First-principles data

According to scalar-relativistic r²SCAN, the isolated neutral He–Hg diatomic system (lowest state found, V(r)/(Z_1Z_2e²/4πε_0r)) (remark: not checked against measurements) has a screening function at r = 2.4 Å of 0.000280, a screening function at r = 2.6 Å of 0.000163, a screening function at r = 2.8 Å of 9.31e-05 and a screening function at r = 3 Å of 5.2e-05. At the r²SCAN+rVV10 level, the reaction Ga* + 3 F* + 3 CH3SH(g) → Ga vacancy + Ga(SCH3)3(g) + 3 HF(g) at a top Ga atom (originally bonded to 3 F and 2 O) on fluorinated β-Ga2O3(010), with 11.6 F per nm² (1.37 nm² cell) (remark: this method missed its lab check on which materials etch; the surface is metastable, as it has a lower form) shows a total reaction energy per atom removed of 4.50 eV. According to DFT-PBEsol, Pca2₁ Hf0.5Zr0.5O2 with 6.25% Ge on the cation sites ((111) thin film, in-plane biaxial strain -2%, one Hf15Zr15Ge2O64 quasirandom supercell, homogeneous ferroelectric switching along the polar/spacer layer-exchange path) (remark: the same calculation in r2SCAN+rVV10 missed its lab check; real films switch at far lower fields) has an intrinsic switching field from the maximum slope of the energy path, forward of 7.2 MV/cm and a backward-switching intrinsic E_c, from the steepest gradient of the energy–polarization path of 6.3 MV/cm. At the DFT-HSE06 level, aluminum-site bismuth in corundum (Al2O3) (neutral) shows a shortest Bi–O distance around Bi (×3) of 2.13 Å, a radial force constant k_r between Bi and each of its 3 nearest O neighbours of 12.8 eV/Å², a Bi–O distance (4th to 6th nearest O atoms) of 2.33 Å and a k_stretch(Bi–O) for the 4th–6th nearest O of 3.4 eV/Å².